melt-quenched amorphous InGaZnO₄ (quench rate 270 K/ps), Ga atom (neighbours O at 1.82, 1.86, 1.89 and 1.93 Å; nearest metal Zn at 3.27 Å; 2.43 Å from the defect) at interstitial H (charge +1; as a hydroxyl; nearest metals Ga at 2.4 Å, In at 2.6 Å, In at 2.8 Å, Zn at 2.9 Å and Ga at 3.1 Å) | LAK on r2SCAN geometries (remark: such values missed their lab check; a learned potential made the glass) | ⁷¹Ga C_Q: 16.7 MHz | EFG tensor asymmetry: 0.17